DFT results

Within r²SCAN, Mg₄Pd₃Cu [Im3̄m, No. 229] is found to have a calculated density of 6.36 g/cc, an E_compound − E_competing phases of 20 meV atom⁻¹, a crystal binding energy relative to isolated atoms of 3.43 eV atom⁻¹ and a DOS(EF) of 0.36 per eV per atom.